Relaxed structures from a DFT study of a C dangling bond (backed by three Si, a C adatom on the hollow site) near the interface of SiO2 on the polar faces of 4H-SiC (model 3)

They can include metastable forms and reference structures, such as a clean host or a free molecule. Learned potentials proposed many of the starting structures, and made any amorphous part.

A reaction's end (C91H9O62Si119, net moment 1 μB), relaxed in r2SCAN:
281
Lattice="11.0972 0 0 -0.4268 11.089 0 -0.2774 0.1456 26.3739" pbc="T T T"
C 4.12 4.5 0.599
C 3.271 7.487 0.579
C 0.035 0.055 0.737
C 8.029 0.792 0.662
C 5.026 1.528 0.688
C 1.956 2.186 0.74
C 10.126 3.015 0.716
C 7.13 3.767 0.668
C 1.152 5.224 0.732
C 6.31 6.711 0.748
C 5.506 9.648 0.665
C 9.294 5.97 0.779
C 0.33 8.175 0.779
C 8.507 8.986 0.808
C 2.413 10.412 0.83
Si 3.713 2.755 1.224
Si 9.769 1.266 1.263
Si 6.734 2.03 1.3
Si 0.723 3.5 1.323
Si 8.845 4.245 1.308
Si 5.847 4.984 1.295
Si 2.862 5.742 1.255
Si 8.026 7.207 1.33
Si 5.01 7.944 1.288
Si 4.186 10.887 1.271
Si -0.108 6.458 1.355
Si 2.026 8.66 1.362
Si 10.226 9.448 1.394
Si 7.171 10.187 1.358
Si 1.622 0.546 1.608
C 9.728 1.277 3.189
C 6.725 2.023 3.189
C 3.72 2.762 3.154
C 0.744 3.5 3.217
C 8.852 4.238 3.204
C 5.857 4.982 3.185
C 2.882 5.732 3.168
C -0.1 6.46 3.24
C 8.014 7.218 3.218
C 5.007 7.942 3.187
C 2.037 8.667 3.25
C 7.163 10.164 3.23
C 4.167 10.889 3.188
C 10.175 9.427 3.272
C 1.612 0.544 3.399
Si 6.299 0.299 3.838
Si 8.437 2.51 3.826
Si 5.435 3.257 3.809
Si 2.456 4.002 3.817
Si 10.563 4.737 3.849
Si 7.575 5.476 3.826
Si 4.581 6.216 3.821
Si 6.721 8.433 3.837
Si 3.741 9.169 3.85
Si 3.342 1.049 3.874
Si 0.309 1.794 3.895
Si 1.608 6.945 3.861
Si 9.724 7.697 3.868
Si 0.765 9.887 3.934
Si 8.877 10.654 3.862
C 6.3 0.294 5.733
C 8.436 2.512 5.727
C 5.441 3.256 5.711
C 2.461 4 5.723
C 10.571 4.739 5.745
C 7.577 5.475 5.724
C 4.586 6.216 5.72
C 6.721 8.428 5.733
C 3.739 9.173 5.747
C 3.328 1.045 5.762
C 0.319 1.787 5.776
C 1.61 6.951 5.755
C 9.719 7.695 5.76
C 0.76 9.901 5.808
C 8.868 10.648 5.756
Si 6.723 2.022 6.343
Si 8.863 4.243 6.349
Si 5.865 4.983 6.341
Si 1.61 0.553 6.396
Si 9.712 1.284 6.377
Si 3.741 2.773 6.361
Si 0.756 3.514 6.377
Si 2.886 5.72 6.366
Si -0.097 6.465 6.38
Si 8.007 7.2 6.36
Si 5.013 7.936 6.363
Si 2.04 8.669 6.401
Si 10.143 9.415 6.404
Si 7.156 10.149 6.363
Si 4.171 10.893 6.375
C 6.721 2.017 8.227
C 3.733 2.771 8.244
C 8.871 4.247 8.233
C 5.864 4.984 8.229
C 8.014 7.202 8.246
C 1.605 0.553 8.29
C 9.716 1.279 8.254
C 0.76 3.512 8.267
C 2.883 5.723 8.258
C -0.091 6.474 8.272
C 5.01 7.932 8.252
C 2.035 8.674 8.291
C 10.145 9.419 8.296
C 7.157 10.14 8.252
C 4.162 10.89 8.258
Si 7.156 3.751 8.832
Si 10.989 0.056 8.926
Si 8.008 0.781 8.86
Si 5.004 1.534 8.866
Si 2.039 2.281 8.912
Si 10.146 3.002 8.873
Si 4.153 4.488 8.88
Si 1.18 5.238 8.907
Si 9.299 5.978 8.877
Si 6.308 6.711 8.862
Si 3.306 7.438 8.915
Si 0.329 8.195 8.94
Si 8.443 8.915 8.915
Si 5.445 9.656 8.879
Si 2.457 10.402 8.912
C 8.003 0.768 10.735
C 7.161 3.752 10.698
C 6.317 6.713 10.742
C -0.115 0.064 10.839
C 4.994 1.532 10.75
C 2.041 2.287 10.82
C 10.146 2.992 10.755
C 4.145 4.489 10.775
C 1.174 5.241 10.807
C 9.317 5.982 10.764
C 3.297 7.433 10.825
C 8.455 8.906 10.829
C 5.442 9.648 10.765
C 2.452 10.407 10.808
C 0.334 8.21 10.861
Si 6.72 2.019 11.284
Si 8.879 4.246 11.314
Si 5.874 4.983 11.303
Si 1.604 0.56 11.441
Si 9.669 1.29 11.428
Si 0.738 3.516 11.411
Si 8.023 7.161 11.429
Si 5.021 7.917 11.387
Si 7.153 10.136 11.387
Si 4.17 10.889 11.388
Si 3.757 2.777 11.455
Si 2.87 5.703 11.468
Si -0.086 6.48 11.462
Si 2.047 8.698 11.489
Si 10.149 9.438 11.515
C 6.71 1.99 13.096
C 8.912 4.261 13.141
C 5.852 4.992 13.121
C 1.603 0.595 13.328
C 0.711 3.523 13.29
C 5.025 7.883 13.26
C 7.139 10.109 13.263
C 4.187 10.882 13.272
C 9.617 1.298 13.36
C 3.784 2.781 13.43
C 2.863 5.681 13.423
C -0.06 6.495 13.381
C 8.029 7.12 13.354
C 2.078 8.727 13.424
C 10.155 9.464 13.482
Si 6.318 0.325 13.777
Si 8.291 2.644 13.847
Si 6.735 8.352 13.842
Si 3.36 1.025 13.914
Si 0.241 1.806 13.857
Si 5.618 3.295 13.869
Si 10.524 4.769 13.893
Si 7.54 5.292 13.867
Si 4.625 6.143 13.861
Si 2.393 3.922 14.029
Si 1.654 7.002 14.035
Si 9.717 7.688 14.017
Si 3.85 9.159 13.962
Si 8.774 10.658 14.007
Si 0.808 9.998 14.073
C 7.142 3.734 15.021
O 6.433 0.53 15.395
O 3.436 0.849 15.536
O 0.096 1.909 15.472
O 10.251 4.847 15.522
O 4.83 5.926 15.47
H 9.696 7.651 15.499
O 6.691 8.228 15.466
O 4.213 9.126 15.595
O 8.444 10.665 15.641
O 2.089 3.644 15.664
O 1.805 7.207 15.669
O 1.026 10.251 15.72
Si 1.053 2.674 16.528
Si 5.53 8.708 16.493
Si 7.085 11.062 16.462
Si 2.419 0.173 16.598
H 8.436 3.584 16.866
H 8.967 3.113 17.087
Si 10.519 4.904 17.117
Si 4.696 6.006 17.07
Si 1.875 6.77 17.229
O 1.727 1.456 17.334
O 6.276 9.907 17.283
O 7.867 1.126 17.507
O 0.101 3.488 17.544
O 3.16 5.842 17.493
O 0.562 5.946 17.49
O 5.194 7.495 17.506
O 5.501 4.817 17.783
O 2.752 10.542 17.815
O 9.338 5.529 18.047
O 1.866 7.866 18.421
Si 7.568 1.624 18.988
O 7.011 3.137 19.054
Si 5.721 4.093 19.21
O 10.532 7.677 19.434
Si 2.606 10.539 19.43
Si 9.652 6.299 19.462
O 6.503 0.643 19.729
O 4.452 3.195 19.664
Si 0.939 8.234 19.715
O 8.977 1.573 19.787
O 1.177 9.845 19.831
O 3.847 9.618 19.937
O 8.207 6.705 20.042
O 3.085 0.942 20.072
O 5.998 5.241 20.313
O 10.449 5.198 20.368
O 5.906 7.895 20.512
Si 3.848 2.185 20.788
Si 6.786 6.568 20.786
Si 4.789 8.933 21.059
O 1.382 7.635 21.165
Si 6.269 0.595 21.344
Si 9.047 1.688 21.391
O 5.026 1.555 21.709
O 2.904 3.032 21.781
O 9.404 3.195 21.801
Si 10.354 4.497 21.82
O 5.565 10.157 21.807
O 10.133 0.671 22.008
O 7.605 1.23 22.005
O 2.781 5.684 22.095
O 3.838 8.098 22.053
Si 2.478 7.266 22.297
O 7.093 6.384 22.372
O 0.679 4.13 22.465
Si 2.281 4.245 22.64
O 9.633 5.559 22.779
O 8.735 9.644 23.249
Si 8.246 6.001 23.428
Si 9.503 11.061 23.442
O 2.018 7.594 23.855
O -0.124 11.013 24.109
O 2.695 4.193 24.222
O 8.665 7.284 24.299
Si 8.057 8.746 24.413
O 9.037 0.836 24.468
O 7.759 4.921 24.499
O 6.45 8.622 24.516
O 5.272 4.125 24.602
O 7.147 2.435 24.656
O 3.959 9.116 24.678
O 5.961 11.109 24.659
O 4.082 6.407 24.752
Si 3.17 7.733 25.044
Si 3.915 4.825 25.106
Si 7.595 0.996 25.184
Si 6.753 3.879 25.19
Si 5.384 9.679 25.183
Si 0.823 0.392 25.555
O 1.363 1.966 25.694
O 8.542 9.441 25.783
O 1.747 10.548 25.779
H 4.756 1.657 25.963
H 9.882 3.183 25.991
H 0.822 5.363 26.007
H 6.051 6.855 26.027
H 9.052 6.13 26.065
H 0.052 8.333 26.055

A reaction's end (C91H9O62Si119, net moment 1 μB), relaxed in r2SCAN:
281
Lattice="11.0972 0 0 -0.4268 11.089 0 -0.2774 0.1456 26.3739" pbc="T T T"
C 4.122 4.5 0.596
C 3.271 7.488 0.579
C 0.035 0.056 0.737
C 8.029 0.792 0.662
C 5.027 1.529 0.688
C 1.957 2.187 0.74
C 10.127 3.015 0.717
C 7.133 3.767 0.668
C 1.152 5.224 0.733
C 6.31 6.712 0.748
C 5.506 9.649 0.666
C 9.295 5.97 0.781
C 0.33 8.176 0.78
C 8.507 8.987 0.809
C 2.413 10.413 0.83
Si 3.714 2.755 1.223
Si 9.769 1.266 1.263
Si 6.735 2.03 1.299
Si 0.724 3.501 1.324
Si 8.847 4.245 1.31
Si 5.848 4.985 1.294
Si 2.863 5.743 1.255
Si 8.027 7.207 1.331
Si 5.01 7.944 1.289
Si 4.187 10.888 1.271
Si -0.107 6.459 1.356
Si 2.026 8.661 1.363
Si 10.227 9.449 1.395
Si 7.171 10.187 1.359
Si 1.623 0.547 1.609
C 9.728 1.278 3.189
C 6.726 2.023 3.189
C 3.721 2.763 3.154
C 0.745 3.5 3.218
C 8.853 4.239 3.205
C 5.858 4.982 3.185
C 2.883 5.732 3.168
C -0.099 6.461 3.24
C 8.015 7.219 3.219
C 5.008 7.943 3.187
C 7.163 10.165 3.231
C 4.167 10.89 3.188
C 2.038 8.668 3.251
C 10.175 9.428 3.273
C 1.612 0.545 3.399
Si 6.299 0.3 3.839
Si 8.438 2.511 3.827
Si 5.435 3.258 3.809
Si 2.457 4.003 3.817
Si 7.575 5.477 3.827
Si 4.582 6.217 3.821
Si 6.722 8.434 3.838
Si 3.342 1.05 3.875
Si 0.309 1.795 3.896
Si 10.564 4.738 3.85
Si 1.609 6.946 3.861
Si 9.725 7.698 3.869
Si 3.741 9.17 3.851
Si 0.766 9.888 3.935
Si 8.878 10.655 3.863
C 6.3 0.295 5.733
C 8.437 2.513 5.727
C 5.442 3.257 5.711
C 2.462 4.001 5.723
C 10.572 4.74 5.746
C 7.578 5.477 5.725
C 4.587 6.217 5.72
C 6.721 8.429 5.734
C 3.739 9.174 5.747
C 3.329 1.046 5.763
C 0.32 1.789 5.777
C 1.611 6.952 5.755
C 9.719 7.696 5.761
C 0.76 9.902 5.809
C 8.869 10.649 5.756
Si 6.724 2.023 6.344
Si 5.866 4.985 6.342
Si 1.61 0.554 6.398
Si 9.713 1.286 6.378
Si 3.741 2.774 6.361
Si 0.757 3.515 6.378
Si 8.864 4.244 6.351
Si 2.887 5.722 6.367
Si -0.096 6.466 6.382
Si 8.008 7.201 6.361
Si 5.014 7.937 6.364
Si 2.041 8.67 6.403
Si 10.143 9.416 6.406
Si 7.156 10.15 6.364
Si 4.171 10.895 6.376
C 6.722 2.019 8.227
C 3.734 2.772 8.244
C 8.872 4.248 8.234
C 5.864 4.985 8.229
C 8.014 7.203 8.247
C 1.605 0.554 8.292
C 9.717 1.281 8.255
C 0.761 3.514 8.269
C 2.883 5.724 8.259
C -0.09 6.475 8.274
C 5.011 7.934 8.253
C 2.035 8.676 8.293
C 10.145 9.421 8.298
C 7.158 10.141 8.253
C 4.163 10.892 8.259
Si 7.157 3.753 8.833
Si 10.989 0.058 8.929
Si 8.009 0.782 8.861
Si 5.005 1.536 8.867
Si 2.041 2.283 8.914
Si 10.146 3.004 8.874
Si 4.153 4.49 8.882
Si 1.181 5.24 8.908
Si 9.299 5.979 8.879
Si 6.309 6.713 8.864
Si 3.307 7.439 8.917
Si 0.329 8.197 8.941
Si 8.444 8.916 8.918
Si 5.445 9.657 8.881
Si 2.458 10.403 8.913
C 8.004 0.77 10.736
C 7.161 3.755 10.698
C 6.317 6.716 10.742
C -0.115 0.066 10.843
C 4.995 1.535 10.751
C 2.044 2.289 10.823
C 10.147 2.994 10.755
C 4.145 4.49 10.775
C 1.175 5.243 10.808
C 9.316 5.983 10.766
C 3.298 7.435 10.827
C 8.454 8.906 10.833
C 5.443 9.65 10.766
C 2.453 10.409 10.809
C 0.335 8.211 10.863
Si 6.722 2.022 11.284
Si 8.878 4.247 11.315
Si 5.873 4.987 11.303
Si 1.605 0.562 11.442
Si 9.667 1.294 11.433
Si 0.739 3.517 11.412
Si 8.022 7.16 11.436
Si 5.022 7.92 11.389
Si 7.154 10.138 11.389
Si 4.171 10.892 11.388
Si 3.761 2.78 11.46
Si 2.871 5.705 11.469
Si -0.087 6.48 11.463
Si 2.048 8.699 11.489
Si 10.149 9.439 11.517
C 6.716 2.001 13.096
C 8.904 4.258 13.14
C 5.854 4.994 13.119
C 1.605 0.596 13.328
C 0.712 3.524 13.292
C 5.026 7.886 13.264
C 7.139 10.113 13.266
C 4.191 10.887 13.271
C 9.614 1.305 13.367
C 3.793 2.785 13.437
C 2.864 5.683 13.427
C -0.063 6.493 13.382
C 8.026 7.116 13.365
C 2.079 8.728 13.424
C 10.155 9.465 13.483
Si 6.322 0.336 13.775
Si 6.736 8.355 13.848
Si 3.363 1.029 13.915
Si 0.241 1.806 13.857
Si 8.28 2.659 13.87
Si 5.64 3.306 13.878
Si 10.518 4.765 13.887
Si 7.532 5.273 13.881
Si 4.628 6.144 13.862
Si 2.396 3.922 14.032
Si 1.651 7.002 14.033
Si 9.715 7.687 14.02
Si 3.851 9.165 13.96
Si 8.777 10.663 14.007
Si 0.808 9.998 14.071
C 7.142 3.742 15.108
O 6.441 0.551 15.393
O 3.438 0.845 15.538
O 0.104 1.9 15.473
O 10.237 4.831 15.518
O 4.837 5.933 15.475
H 9.7 7.652 15.502
O 6.689 8.242 15.475
O 4.213 9.145 15.594
O 8.45 10.669 15.642
O 2.089 3.643 15.667
O 1.788 7.207 15.668
O 1.024 10.248 15.718
H 7.105 3.747 16.193
Si 1.059 2.665 16.528
Si 5.527 8.732 16.496
Si 7.095 11.083 16.459
Si 2.419 0.166 16.595
H 8.932 3.252 16.894
Si 10.498 4.873 17.115
Si 4.679 6.032 17.072
Si 1.847 6.76 17.225
O 1.735 1.45 17.338
O 6.28 9.934 17.285
O 7.892 1.168 17.485
O 3.144 5.846 17.485
O 0.535 5.931 17.481
O 5.174 7.522 17.507
O 0.105 3.471 17.551
O 5.49 4.853 17.799
O 2.745 10.528 17.812
O 9.314 5.488 18.048
O 1.842 7.853 18.419
Si 7.588 1.654 18.973
O 7.023 3.167 19.005
Si 5.718 4.099 19.209
O 10.516 7.654 19.434
Si 2.596 10.528 19.426
Si 9.638 6.273 19.458
O 4.463 3.175 19.644
O 6.519 0.671 19.707
Si 0.921 8.221 19.716
O 8.986 1.609 19.788
O 1.168 9.832 19.831
O 3.844 9.613 19.928
O 8.192 6.681 20.036
O 3.076 0.934 20.066
O 5.99 5.219 20.339
O 10.44 5.175 20.362
O 5.893 7.874 20.513
Si 3.847 2.176 20.773
Si 6.779 6.553 20.796
Si 4.786 8.929 21.05
O 1.371 7.625 21.166
Si 6.276 0.597 21.322
Si 9.049 1.695 21.395
O 5.024 1.543 21.693
O 2.913 3.039 21.763
O 9.408 3.194 21.832
Si 10.359 4.495 21.825
O 5.582 10.155 21.775
O 10.128 0.664 22.002
O 7.604 1.235 21.995
O 2.79 5.69 22.093
O 3.826 8.113 22.052
Si 2.473 7.269 22.297
O 7.1 6.381 22.379
O 0.69 4.133 22.461
Si 2.293 4.247 22.632
O 9.647 5.574 22.773
O 8.736 9.64 23.25
Si 8.258 5.999 23.431
Si 9.501 11.059 23.441
O 2.014 7.596 23.856
O -0.126 11.017 24.108
O 2.709 4.187 24.212
O 8.664 7.281 24.308
Si 8.056 8.744 24.415
O 9.032 0.836 24.462
O 7.784 4.905 24.494
O 6.449 8.619 24.515
O 5.286 4.145 24.599
O 7.137 2.43 24.657
O 3.957 9.117 24.678
O 5.961 11.105 24.657
O 4.079 6.411 24.751
Si 3.167 7.736 25.044
Si 3.921 4.828 25.103
Si 7.593 0.994 25.183
Si 6.762 3.88 25.19
Si 5.383 9.677 25.184
Si 0.822 0.393 25.555
O 1.362 1.968 25.693
O 8.539 9.443 25.783
O 1.746 10.549 25.779
H 4.757 1.657 25.962
H 9.883 3.185 25.992
H 0.821 5.364 26.007
H 6.051 6.856 26.027
H 9.054 6.13 26.067
H 0.053 8.333 26.056

A reaction's end (C91H9O62Si119, net moment 1 μB), relaxed in r2SCAN:
281
Lattice="11.0972 0 0 -0.4268 11.089 0 -0.2774 0.1456 26.3739" pbc="T T T"
C 4.121 4.5 0.597
C 3.273 7.488 0.577
C 0.037 0.055 0.737
C 8.031 0.792 0.661
C 5.027 1.528 0.688
C 1.958 2.187 0.741
C 10.128 3.015 0.717
C 7.132 3.767 0.666
C 1.153 5.224 0.733
C 6.311 6.712 0.749
C 5.508 9.649 0.665
C 9.296 5.969 0.782
C 0.331 8.175 0.78
C 8.509 8.987 0.81
C 2.414 10.413 0.831
Si 3.714 2.755 1.224
Si 9.771 1.266 1.263
Si 6.736 2.03 1.298
Si 0.724 3.5 1.324
Si 8.846 4.245 1.31
Si 5.848 4.985 1.294
Si 2.864 5.742 1.254
Si 8.028 7.207 1.331
Si 5.011 7.944 1.288
Si 4.188 10.887 1.27
Si -0.106 6.458 1.356
Si 2.028 8.66 1.362
Si 10.228 9.449 1.395
Si 7.172 10.188 1.358
Si 1.624 0.546 1.609
C 9.728 1.277 3.19
C 6.725 2.023 3.188
C 3.721 2.762 3.155
C 0.745 3.5 3.218
C 8.853 4.238 3.205
C 5.857 4.982 3.185
C 2.882 5.732 3.168
C -0.099 6.46 3.241
C 8.015 7.218 3.218
C 5.008 7.942 3.187
C 7.163 10.164 3.231
C 4.167 10.889 3.188
C 2.038 8.666 3.25
C 10.175 9.427 3.273
C 1.613 0.544 3.4
Si 6.299 0.299 3.838
Si 8.438 2.51 3.826
Si 5.435 3.257 3.809
Si 2.457 4.002 3.818
Si 7.575 5.476 3.827
Si 4.582 6.216 3.821
Si 6.722 8.433 3.838
Si 3.343 1.049 3.875
Si 0.309 1.794 3.896
Si 10.563 4.737 3.85
Si 1.609 6.944 3.861
Si 9.724 7.697 3.869
Si 3.741 9.169 3.851
Si 0.766 9.886 3.935
Si 8.878 10.653 3.863
C 6.3 0.294 5.733
C 8.435 2.511 5.727
C 5.441 3.256 5.711
C 2.461 4 5.724
C 10.57 4.739 5.746
C 7.576 5.475 5.725
C 4.585 6.216 5.721
C 6.72 8.427 5.734
C 3.739 9.173 5.748
C 3.328 1.045 5.763
C 0.319 1.787 5.777
C 1.61 6.95 5.756
C 9.718 7.694 5.761
C 0.76 9.9 5.809
C 8.868 10.647 5.756
Si 6.722 2.022 6.343
Si 5.864 4.983 6.342
Si 1.61 0.552 6.397
Si 9.711 1.284 6.377
Si 3.74 2.773 6.362
Si 0.756 3.513 6.378
Si 8.862 4.242 6.35
Si 2.886 5.72 6.369
Si -0.097 6.464 6.382
Si 8.006 7.199 6.362
Si 5.013 7.935 6.364
Si 2.04 8.668 6.403
Si 10.142 9.414 6.404
Si 7.155 10.148 6.363
Si 4.17 10.893 6.376
C 6.719 2.018 8.227
C 3.732 2.771 8.246
C 8.869 4.246 8.234
C 5.861 4.983 8.231
C 8.012 7.2 8.248
C 1.604 0.552 8.291
C 9.714 1.279 8.254
C 0.759 3.512 8.269
C 2.882 5.722 8.262
C -0.092 6.473 8.275
C 5.009 7.931 8.255
C 2.034 8.672 8.293
C 10.144 9.417 8.296
C 7.155 10.139 8.252
C 4.161 10.89 8.259
Si 7.154 3.752 8.833
Si 10.987 0.055 8.924
Si 8.006 0.781 8.859
Si 5.002 1.535 8.868
Si 2.038 2.281 8.914
Si 10.144 3.002 8.873
Si 4.152 4.488 8.885
Si 1.179 5.237 8.91
Si 9.297 5.977 8.88
Si 6.306 6.71 8.866
Si 3.305 7.436 8.919
Si 0.328 8.194 8.942
Si 8.442 8.914 8.915
Si 5.443 9.655 8.881
Si 2.456 10.4 8.913
C 7.999 0.769 10.733
C 7.158 3.753 10.7
C 6.314 6.712 10.747
C 10.979 0.062 10.835
C 4.991 1.533 10.754
C 2.039 2.286 10.822
C 10.144 2.992 10.754
C 4.143 4.488 10.781
C 1.173 5.24 10.812
C 9.314 5.981 10.768
C 3.295 7.431 10.831
C 8.452 8.904 10.829
C 5.44 9.647 10.766
C 2.451 10.404 10.808
C 0.333 8.208 10.864
Si 6.719 2.021 11.285
Si 8.874 4.245 11.316
Si 5.872 4.983 11.311
Si 1.601 0.556 11.435
Si 9.665 1.289 11.421
Si 0.735 3.515 11.412
Si 8.02 7.16 11.434
Si 5.019 7.917 11.393
Si 7.151 10.137 11.386
Si 4.168 10.888 11.388
Si 3.754 2.776 11.462
Si 2.869 5.701 11.477
Si -0.089 6.477 11.465
Si 2.046 8.696 11.493
Si 10.145 9.436 11.513
C 6.711 1.995 13.099
C 8.906 4.258 13.143
C 5.849 4.992 13.131
C 1.598 0.587 13.317
C 9.614 1.296 13.346
C 0.706 3.52 13.293
C 5.024 7.885 13.267
C 7.137 10.112 13.261
C 4.186 10.883 13.27
C 3.78 2.779 13.442
C 2.861 5.678 13.44
C -0.065 6.491 13.385
C 8.025 7.12 13.361
C 2.077 8.724 13.431
C 10.15 9.462 13.478
Si 6.317 0.329 13.773
Si 0.238 1.796 13.842
Si 6.735 8.358 13.848
Si 3.35 1.019 13.908
Si 8.295 2.64 13.853
Si 5.621 3.295 13.881
Si 10.516 4.764 13.895
Si 7.537 5.29 13.878
Si 4.626 6.146 13.873
Si 2.382 3.916 14.045
Si 1.647 6.998 14.041
Si 9.714 7.687 14.019
Si 3.85 9.164 13.967
Si 8.774 10.662 14.001
Si 0.8 9.993 14.07
C 7.155 3.731 15.04
O 6.439 0.546 15.387
O 3.403 0.827 15.526
O 0.086 1.866 15.454
O 10.221 4.838 15.524
O 4.853 5.949 15.483
H 9.696 7.654 15.502
O 6.701 8.261 15.473
O 4.222 9.15 15.599
O 8.453 10.688 15.636
O 2.046 3.635 15.679
O 1.772 7.192 15.679
O 0.997 10.238 15.719
Si 1.007 2.646 16.525
Si 5.545 8.753 16.5
Si 7.104 11.111 16.459
Si 2.389 0.161 16.594
H 5.248 2.093 16.978
Si 10.513 4.885 17.113
Si 4.72 6.048 17.083
Si 1.872 6.75 17.235
O 1.701 1.444 17.338
O 6.297 9.957 17.287
O 7.9 1.214 17.465
O -0.004 3.425 17.518
O 0.6 5.864 17.517
O 3.184 5.863 17.495
O 5.205 7.542 17.514
H 4.792 2.02 17.558
O 5.533 4.878 17.816
O 2.731 10.534 17.808
O 9.328 5.505 18.032
O 1.844 7.859 18.413
Si 7.601 1.675 18.964
O 7.059 3.192 19.058
Si 5.747 4.12 19.224
Si 9.641 6.283 19.448
O 10.526 7.66 19.421
Si 2.6 10.543 19.423
O 6.527 0.689 19.694
O 4.479 3.213 19.672
Si 0.929 8.228 19.713
O 9.003 1.589 19.775
O 1.176 9.84 19.834
O 3.848 9.626 19.919
O 8.199 6.699 20.023
O 3.094 0.954 20.051
O 6.001 5.242 20.358
O 10.437 5.186 20.359
O 5.903 7.897 20.499
Si 3.86 2.192 20.778
Si 6.79 6.58 20.793
Si 4.792 8.943 21.041
O 1.378 7.627 21.161
Si 6.286 0.608 21.308
Si 9.063 1.687 21.38
O 5.037 1.552 21.692
O 2.914 3.036 21.774
O 9.422 3.188 21.813
Si 10.359 4.497 21.817
O 5.585 10.168 21.766
O 10.14 0.661 21.999
O 7.617 1.235 21.986
O 3.835 8.119 22.041
O 2.801 5.692 22.089
Si 2.484 7.272 22.29
O 7.114 6.428 22.377
O 0.693 4.146 22.452
Si 2.294 4.253 22.63
O 9.638 5.561 22.776
O 8.743 9.64 23.249
Si 8.257 6.012 23.431
Si 9.507 11.059 23.438
O 2.026 7.596 23.849
O -0.121 11.016 24.108
O 2.7 4.196 24.214
O 8.683 7.285 24.315
Si 8.065 8.746 24.417
O 9.039 0.835 24.461
O 7.755 4.928 24.492
O 6.458 8.621 24.518
O 5.274 4.122 24.602
O 7.155 2.438 24.654
O 3.966 9.114 24.676
O 5.965 11.109 24.657
O 4.087 6.408 24.752
Si 3.175 7.734 25.041
Si 3.918 4.825 25.104
Si 7.599 0.997 25.181
Si 6.757 3.881 25.188
Si 5.39 9.679 25.183
Si 0.825 0.392 25.555
O 1.365 1.967 25.694
O 8.544 9.448 25.786
O 1.748 10.548 25.779
H 4.757 1.657 25.962
H 9.884 3.184 25.992
H 0.822 5.363 26.008
H 6.053 6.855 26.027
H 9.054 6.13 26.067
H 0.053 8.332 26.056
